## Li2ThGeSe2S2 [P2/m]
DFT (PBEsol) results
ΔE_f: -1.2 eV per atom